crystal & space group & functional & formation energy [eV per atom] \\
\hline
rhombohedral ZrNb$_{4}$Al$_{2}$C$_{3}$ & R-3m & r²SCAN & -0.68 \\